Crystal, Symmetry, System, Theory, Result
Al1 Cd1 S1 Sb1, Pca21, "light: sun, lifetime: 1, gap: G0W0, bands: semilocal", "a photovoltaic cell's simulation (drift-diffusion, with G0W0's gap and AMSET on r²SCAN's bands)", η_cell under solar irradiation 14.2 %; open-circuit photovoltage under sunlight 1.34 V; short-circuit current per unit incident power under solar illumination 126 mA/W; FF (solar illumination) 84 %
Bi1 Sb1 Se3, Pnma, -, "a photovoltaic cell's simulation (drift-diffusion, with HSE06's gap and AMSET on r²SCAN's bands)", η_cell under solar irradiation 5.71 %; FF (solar illumination) 59 %; short-circuit current per unit incident power under solar illumination 350 mA/W; open-circuit photovoltage under sunlight 0.28 V
barium bismuth tantalum oxide (Ba2BiTaO6), C2/m, -, "a photovoltaic cell's simulation (drift-diffusion, with HSE06's gap and AMSET on r²SCAN's bands)", η_cell under solar irradiation 2.81 %; FF (solar illumination) 87 %; short-circuit current per unit incident power under solar illumination 15 mA/W; open-circuit photovoltage under sunlight 2.13 V
pyrite-type ZnSe2, -, -, "a photovoltaic cell's simulation (drift-diffusion, with HSE06's gap and AMSET on r²SCAN's bands)", η_cell under solar irradiation 7.91 %; FF (solar illumination) 79 %; short-circuit current per unit incident power under solar illumination 113 mA/W; open-circuit photovoltage under sunlight 0.88 V
Ge1 Te2, I-42d, -, "a photovoltaic cell's simulation (drift-diffusion, with HSE06's gap and AMSET on r²SCAN's bands)", η_cell under solar irradiation 0.583 %; FF (solar illumination) 33 %; short-circuit current per unit incident power under solar illumination 284 mA/W; open-circuit photovoltage under sunlight 0.06 V
silver zinc tin telluride (Ag2ZnSnTe4), I-4, -, "a photovoltaic cell's simulation (drift-diffusion, with HSE06's gap and AMSET on r²SCAN's bands)", η_cell under solar irradiation 6.26 %; FF (solar illumination) 56 %; short-circuit current per unit incident power under solar illumination 472 mA/W; open-circuit photovoltage under sunlight 0.24 V
ordered BeSn0.5Si0.5P2, I-4, -, "a photovoltaic cell's simulation (drift-diffusion, with HSE06's gap and AMSET on r²SCAN's bands)", η_cell under solar irradiation 10.2 %; FF (solar illumination) 79 %; short-circuit current per unit incident power under solar illumination 149 mA/W; open-circuit photovoltage under sunlight 0.87 V
Se1 Si1, Cmc21, "light: sun, lifetime: 1, gap: HSE06, bands: semilocal", "a photovoltaic cell's simulation (drift-diffusion, with HSE06's gap and AMSET on r²SCAN's bands)", η_cell under solar irradiation 6.1 %; open-circuit photovoltage under sunlight 0.26 V; short-circuit current per unit incident power under solar illumination 398 mA/W; FF (solar illumination) 58 %
La1 O1 P1 Zn1, P4/nmm, -, "a photovoltaic cell's simulation (drift-diffusion, with HSE06's gap and AMSET on r²SCAN's bands)", η_cell under solar irradiation 3.7 %; FF (solar illumination) 68 %; short-circuit current per unit incident power under solar illumination 82 mA/W; open-circuit photovoltage under sunlight 0.67 V
As1 Sb1 Se3, Pnma, "light: sun, lifetime: 1, gap: HSE06, bands: semilocal", "a photovoltaic cell's simulation (drift-diffusion, with HSE06's gap and AMSET on r²SCAN's bands)", η_cell under solar irradiation 6.73 %; open-circuit photovoltage under sunlight 0.31 V; short-circuit current per unit incident power under solar illumination 355 mA/W; FF (solar illumination) 61 %
Ga4 Sb2 Se1 Sn1, I-42m, -, "a photovoltaic cell's simulation (drift-diffusion, with HSE06's gap and AMSET on r²SCAN's bands)", η_cell under solar irradiation 2 %; FF (solar illumination) 42 %; short-circuit current per unit incident power under solar illumination 395 mA/W; open-circuit photovoltage under sunlight 0.12 V
strontium zirconium selenide (SrZrSe3), Pnma, -, "a photovoltaic cell's simulation (drift-diffusion, with HSE06's gap and AMSET on r²SCAN's bands)", η_cell under solar irradiation 0.123 %; FF (solar illumination) 27 %; short-circuit current per unit incident power under solar illumination 268 mA/W; open-circuit photovoltage under sunlight 0.02 V
N-phase NaNbO3, -, -, "a photovoltaic cell's simulation (drift-diffusion, with HSE06's gap and AMSET on r²SCAN's bands)", η_cell under solar irradiation 0 %
As3 Sb1 Te6, P21/m, -, "a photovoltaic cell's simulation (drift-diffusion, with HSE06's gap and AMSET on r²SCAN's bands)", η_cell under solar irradiation 0.92 %; FF (solar illumination) 32 %; short-circuit current per unit incident power under solar illumination 526 mA/W; open-circuit photovoltage under sunlight 0.05 V
chalcopyrite ZnSiAs2, I-42d, "light: sun, lifetime: 1, gap: HSE06, bands: semilocal", "a photovoltaic cell's simulation (drift-diffusion, with HSE06's gap and AMSET on r²SCAN's bands)", η_cell under solar irradiation 11.5 %; open-circuit photovoltage under sunlight 0.96 V; short-circuit current per unit incident power under solar illumination 150 mA/W; FF (solar illumination) 80 %
ordered ZnSn0.5Si0.5P2, I-4, -, "a photovoltaic cell's simulation (drift-diffusion, with HSE06's gap and AMSET on r²SCAN's bands)", η_cell under solar irradiation 9.6 %; FF (solar illumination) 81 %; short-circuit current per unit incident power under solar illumination 98 mA/W; open-circuit photovoltage under sunlight 1.22 V
Si1 Te1, Cmc21, "light: sun, lifetime: 1, gap: HSE06, bands: semilocal", "a photovoltaic cell's simulation (drift-diffusion, with HSE06's gap and AMSET on r²SCAN's bands)", η_cell under solar irradiation 5.5 %; open-circuit photovoltage under sunlight 0.29 V; short-circuit current per unit incident power under solar illumination 317 mA/W; FF (solar illumination) 60 %